Simulation summary

## orthorhombic zirconia in Pca2<sub>1</sub>, point defect Nb<sub>Zr</sub>
HSE06 hybrid DFT results
remark: this method missed its lab check on levels
zero phonon line (hole capture at charge 0): 3.88 eV
relaxation energy (hole capture at charge 0): 1.07 eV
mean phonon energy (hole capture at charge 0): 76 meV
lower bound on the Huang Rhys factor (hole capture at charge 0): 14.1
classical barrier to nonradiative capture (hole capture at charge 0): 1.86 eV
emission peak if radiative (hole capture at charge 0): 2.82 eV

## sinoite (disilicon dinitride oxide), point defect Ni<sub>Si</sub>
HSE06 hybrid DFT results
remark: this method missed its lab check on levels
zero phonon line (hole capture at charge -2): 3.38 eV
relaxation energy (hole capture at charge -2): 0.91 eV
mean phonon energy (hole capture at charge -2): 93 meV
lower bound on the Huang Rhys factor (hole capture at charge -2): 9.8
classical barrier to nonradiative capture (hole capture at charge -2): 1.67 eV
emission peak if radiative (hole capture at charge -2): 2.47 eV

## 2H-MoS2 in P63/mmc, Si on Mo's site
DD-RSH-CAM results
zero phonon line (hole capture at charge -2): 0.78 eV
relaxation energy (hole capture at charge -2): 0.06 eV
emission peak if radiative (hole capture at charge -2): 0.73 eV
emission width at 300 K (hole capture at charge -2): 0.13 eV

## α-alumina in R-3c, point defect Ti<sub>i</sub>
r2SCAN with HSE06 band edges results
remark: a lower state may be missing; the guest may have taken a host atom's site; an unsure finite-size correction
zero phonon line (electron capture at charge +4): 4.95 eV
relaxation energy (electron capture at charge +4): 1.26 eV
mean phonon energy (electron capture at charge +4): 91 meV
lower bound on the Huang Rhys factor (electron capture at charge +4): 13.8
classical barrier to nonradiative capture (electron capture at charge +4): 2.72 eV
emission width at 300 K (electron capture at charge +4): 0.82 eV

## orthorhombic HZO in Cmmm, point defect As<sub>i</sub>
r2SCAN with HSE06 band edges results
remark: a lower state may be missing
zero phonon line (hole capture at charge -1): 2.96 eV
relaxation energy (hole capture at charge -1): 1.05 eV
mean phonon energy (hole capture at charge -1): 51 meV
lower bound on the Huang Rhys factor (hole capture at charge -1): 20.5
classical barrier to nonradiative capture (hole capture at charge -1): 0.86 eV
emission width at 300 K (hole capture at charge -1): 0.63 eV

## cubic dysprosium oxide, point defect C<sub>i</sub>
r2SCAN with HSE06 band edges results
remark: a lower state may be missing
zero phonon line (hole capture at charge +1): 3.00 eV
relaxation energy (hole capture at charge +1): 1.26 eV
mean phonon energy (hole capture at charge +1): 83 meV
lower bound on the Huang Rhys factor (hole capture at charge +1): 15.2
classical barrier to nonradiative capture (hole capture at charge +1): 0.60 eV
emission width at 300 K (hole capture at charge +1): 0.79 eV

## wurtzite cadmium sulfide in P6<sub>3</sub>mc, point defect Mo<sub>i</sub>
DD-RSH-CAM results
remark: a lower state may be missing; this method missed its lab check on levels
zero phonon line (hole capture at charge +2): 1.50 eV
relaxation energy (hole capture at charge +2): 0.95 eV
mean phonon energy (hole capture at charge +2): 24 meV
lower bound on the Huang Rhys factor (hole capture at charge +2): 39.0
classical barrier to nonradiative capture (hole capture at charge +2): 0.08 eV
emission peak if radiative (hole capture at charge +2): 0.56 eV

## monoclinic Al<sub>3</sub>YN<sub>4</sub> in Cm, point defect Ru<sub>Y</sub>, atomically ordered alloy
DD-RSH-CAM results
zero phonon line (hole capture at charge 0): 2.53 eV
relaxation energy (hole capture at charge 0): 0.70 eV
mean phonon energy (hole capture at charge 0): 78 meV
lower bound on the Huang Rhys factor (hole capture at charge 0): 9.0
classical barrier to nonradiative capture (hole capture at charge 0): 1.19 eV
emission peak if radiative (hole capture at charge 0): 1.83 eV

## gallium arsenide, point defect Ta<sub>Ga</sub>
HSE06 hybrid DFT results
zero phonon line (electron capture at charge +1): 0.80 eV
relaxation energy (electron capture at charge +1): 0.11 eV
mean phonon energy (electron capture at charge +1): 26 meV
lower bound on the Huang Rhys factor (electron capture at charge +1): 4.2
classical barrier to nonradiative capture (electron capture at charge +1): 1.09 eV
emission peak if radiative (electron capture at charge +1): 0.69 eV

## cuprite cuprous oxide, point defect Ni<sub>Cu</sub>
HSE06 hybrid DFT results
remark: this method missed its lab check on levels
zero phonon line (electron capture at charge +1): 1.73 eV
relaxation energy (electron capture at charge +1): 0.08 eV
emission peak if radiative (electron capture at charge +1): 1.65 eV
emission width at 300 K (electron capture at charge +1): 0.16 eV

## triclinic Ge<sub>4</sub>Se<sub>3</sub>S in P-1, point defect Al<sub>Ge</sub>, chemically ordered alloy, 2i lattice site, coordination shell of 1 S and 2 Se with mean radius 2.53 Å
DD-RSH-CAM results
remark: a charge may not be stable; this method missed its lab check on levels
zero phonon line (electron capture at charge 0): 0.72 eV
relaxation energy (electron capture at charge 0): 0.41 eV
mean phonon energy (electron capture at charge 0): 21 meV
lower bound on the Huang Rhys factor (electron capture at charge 0): 19.2
classical barrier to nonradiative capture (electron capture at charge 0): 0.06 eV

## monoclinic boron carbide in Cm, point defect O<sub>C</sub>, substitutional site 2a, coordination number 4 with B ligands, mean bond length at the site 1.56 Å
r2SCAN with HSE06 band edges results
zero phonon line (electron capture at charge +2): 2.83 eV
relaxation energy (electron capture at charge +2): 0.62 eV
mean phonon energy (electron capture at charge +2): 45 meV
classical barrier to nonradiative capture (electron capture at charge +2): 1.97 eV
emission width at 300 K (electron capture at charge +2): 0.47 eV

## cadmoselite (cadmium selenide), point defect Mo<sub>i</sub>
r2SCAN+rVV10 with HSE06 band edges results
remark: a lower state may be missing; an unsure finite-size correction
zero phonon line (hole capture at charge +2): 0.84 eV
relaxation energy (hole capture at charge +2): 0.72 eV
mean phonon energy (hole capture at charge +2): 14 meV
lower bound on the Huang Rhys factor (hole capture at charge +2): 52.6
classical barrier to nonradiative capture (hole capture at charge +2): 0.01 eV

## C in Fd-3m, Co on C's site
HSE06 hybrid DFT results
remark: this method missed its lab check on levels
zero phonon line (hole capture at charge -1): 3.27 eV
relaxation energy (hole capture at charge -1): 0.22 eV
mean phonon energy (hole capture at charge -1): 100 meV
lower bound on the Huang Rhys factor (hole capture at charge -1): 2.2
classical barrier to nonradiative capture (hole capture at charge -1): 10.76 eV
emission peak if radiative (hole capture at charge -1): 3.05 eV

## gallium antimonide, point defect W<sub>i</sub>
DD-RSH-CAM results
remark: an unsure finite-size correction; a lower state may be missing; this method missed its lab check on levels
zero phonon line (hole capture at charge 0): 0.53 eV
relaxation energy (hole capture at charge 0): 0.35 eV
mean phonon energy (hole capture at charge 0): 11 meV
lower bound on the Huang Rhys factor (hole capture at charge 0): 31.2
classical barrier to nonradiative capture (hole capture at charge 0): 0.02 eV

## hexagonal La2O3 in P-3m1, interstitial N
DD-RSH-CAM results
remark: a lower state may be missing; a charge may not be stable; this method missed its lab check on levels
zero phonon line (hole capture at charge 0): 3.17 eV
relaxation energy (hole capture at charge 0): 1.59 eV
mean phonon energy (hole capture at charge 0): 98 meV
classical barrier to nonradiative capture (hole capture at charge 0): 0.39 eV
emission peak if radiative (hole capture at charge 0): 1.58 eV
emission width at 300 K (hole capture at charge 0): 0.95 eV

## B-niobium pentoxide in C2/c, point defect Ru<sub>i</sub>
DD-RSH-CAM results
remark: a lower state may be missing; this method missed its lab check on levels
zero phonon line (hole capture at charge +3): 2.52 eV
relaxation energy (hole capture at charge +3): 1.13 eV
mean phonon energy (hole capture at charge +3): 66 meV
lower bound on the Huang Rhys factor (hole capture at charge +3): 17.0
classical barrier to nonradiative capture (hole capture at charge +3): 0.43 eV
emission peak if radiative (hole capture at charge +3): 1.40 eV

## 2H-molybdenum diselenide in P6<sub>3</sub>/mmc, point defect In<sub>Mo</sub>
r2SCAN+rVV10 with HSE06 band edges results
remark: this method missed its lab check on levels
zero phonon line (electron capture at charge 0): 0.87 eV
relaxation energy (electron capture at charge 0): 0.06 eV
emission width at 300 K (electron capture at charge 0): 0.13 eV

## cristobalite-like germanium diselenide in I-42d, point defect In<sub>Ge</sub>
HSE06 hybrid DFT results
remark: a lower state may be missing; a charge may not be stable; not checked against measurements
zero phonon line (electron capture at charge 0): 2.17 eV
relaxation energy (electron capture at charge 0): 0.27 eV
mean phonon energy (electron capture at charge 0): 22 meV
lower bound on the Huang Rhys factor (electron capture at charge 0): 12.1
classical barrier to nonradiative capture (electron capture at charge 0): 3.38 eV
emission peak if radiative (electron capture at charge 0): 1.90 eV

## alpha-arsenic telluride, point defect Ru<sub>As</sub>, 4i lattice site, nearest-neighbour shell of 6 Te atoms, mean separation 2.87 Å
r2SCAN+rVV10 with HSE06 band edges results
remark: this method missed its lab check on levels
zero phonon line (electron capture at charge 0): 0.42 eV
relaxation energy (electron capture at charge 0): 0.07 eV
emission width at 300 K (electron capture at charge 0): 0.14 eV

## germanium, point defect Se<sub>Ge</sub>
r2SCAN with HSE06 band edges results
remark: an unsure finite-size correction; this method missed its lab check on levels
zero phonon line (hole capture at charge 0): 0.52 eV

## 3C-silicon carbide, point defect Ru<sub>C</sub>
DD-RSH-CAM results
remark: a charge may not be stable
zero phonon line (electron capture at charge +1): 1.49 eV
relaxation energy (electron capture at charge +1): 1.03 eV
mean phonon energy (electron capture at charge +1): 41 meV
classical barrier to nonradiative capture (electron capture at charge +1): 0.05 eV

## β-gallium oxide in C2/m, point defect Co<sub>i</sub>
DD-RSH-CAM results
remark: a lower state may be missing; this method missed its lab check on levels
zero phonon line (electron capture at charge +3): 3.39 eV
relaxation energy (electron capture at charge +3): 1.09 eV
emission peak if radiative (electron capture at charge +3): 2.30 eV
emission width at 300 K (electron capture at charge +3): 0.71 eV

## rhombohedral indium gallium zinc oxide in R3m, point defect Na<sub>Zn</sub>
DD-RSH-CAM results
remark: a lower state may be missing; this method missed its lab check on levels
zero phonon line (electron capture at charge 0): 2.50 eV
relaxation energy (electron capture at charge 0): 1.35 eV
mean phonon energy (electron capture at charge 0): 46 meV
lower bound on the Huang Rhys factor (electron capture at charge 0): 29.4
classical barrier to nonradiative capture (electron capture at charge 0): 0.25 eV
emission peak if radiative (electron capture at charge 0): 1.15 eV

## α-GeSe in Pnma, interstitial C
r2SCAN+rVV10 with HSE06 band edges results
remark: a lower state may be missing; a charge may not be stable
zero phonon line (electron capture at charge -1): 0.83 eV
relaxation energy (electron capture at charge -1): 0.20 eV
mean phonon energy (electron capture at charge -1): 28 meV
lower bound on the Huang Rhys factor (electron capture at charge -1): 7.1
classical barrier to nonradiative capture (electron capture at charge -1): 0.50 eV
emission width at 300 K (electron capture at charge -1): 0.25 eV

## monoclinic tungsten trioxide in P2<sub>1</sub>/c, point defect C<sub>i</sub>
DD-RSH-CAM results
remark: a lower state may be missing; this method missed its lab check on levels
zero phonon line (hole capture at charge +3): 2.91 eV
relaxation energy (hole capture at charge +3): 0.55 eV
mean phonon energy (hole capture at charge +3): 90 meV
classical barrier to nonradiative capture (hole capture at charge +3): 2.55 eV
emission peak if radiative (hole capture at charge +3): 2.36 eV
emission width at 300 K (hole capture at charge +3): 0.54 eV

## alpha-silicon nitride in P31c, point defect Mg<sub>Si</sub>, Wyckoff position 6c, coordinated by 4 N at an average distance of 1.73 Å
DD-RSH-CAM results
zero phonon line (electron capture at charge -1): 5.02 eV
relaxation energy (electron capture at charge -1): 0.98 eV
mean phonon energy (electron capture at charge -1): 93 meV
lower bound on the Huang Rhys factor (electron capture at charge -1): 10.5
classical barrier to nonradiative capture (electron capture at charge -1): 4.18 eV
emission peak if radiative (electron capture at charge -1): 4.04 eV

## α-quartz silica in P3<sub>2</sub>21, point defect Li<sub>i</sub>
HSE06 hybrid DFT results
remark: a lower state may be missing; this method missed its lab check on levels
zero phonon line (hole capture at charge 0): 7.44 eV
relaxation energy (hole capture at charge 0): 3.18 eV
mean phonon energy (hole capture at charge 0): 70 meV
lower bound on the Huang Rhys factor (hole capture at charge 0): 45.5
classical barrier to nonradiative capture (hole capture at charge 0): 1.43 eV
emission peak if radiative (hole capture at charge 0): 4.26 eV

## ferroelectric orthorhombic hafnium oxide, point defect As<sub>Hf</sub>
r2SCAN with HSE06 band edges results
remark: this method missed its lab check on levels
zero phonon line (electron capture at charge +1): 3.34 eV
relaxation energy (electron capture at charge +1): 2.10 eV
mean phonon energy (electron capture at charge +1): 55 meV
lower bound on the Huang Rhys factor (electron capture at charge +1): 38.4
classical barrier to nonradiative capture (electron capture at charge +1): 0.18 eV
emission width at 300 K (electron capture at charge +1): 0.90 eV

## indium phosphide, point defect Si<sub>P</sub>
DD-RSH-CAM results
remark: a charge may not be stable; this method missed its lab check on levels
zero phonon line (electron capture at charge 0): 1.06 eV
relaxation energy (electron capture at charge 0): 0.17 eV
mean phonon energy (electron capture at charge 0): 29 meV
lower bound on the Huang Rhys factor (electron capture at charge 0): 5.9
classical barrier to nonradiative capture (electron capture at charge 0): 1.17 eV
emission peak if radiative (electron capture at charge 0): 0.89 eV

## h-BN in P63/mmc, Mo on B's site
HSE06 hybrid DFT results
zero phonon line (hole capture at charge 0): 2.92 eV
relaxation energy (hole capture at charge 0): 0.90 eV
mean phonon energy (hole capture at charge 0): 83 meV
classical barrier to nonradiative capture (hole capture at charge 0): 1.12 eV
emission peak if radiative (hole capture at charge 0): 2.01 eV
emission width at 300 K (hole capture at charge 0): 0.67 eV

## silicon, point defect I<sub>Si</sub>
DD-RSH-CAM results
zero phonon line (electron capture at charge +2): 0.75 eV
relaxation energy (electron capture at charge +2): 0.04 eV
emission peak if radiative (electron capture at charge +2): 0.70 eV
emission width at 300 K (electron capture at charge +2): 0.11 eV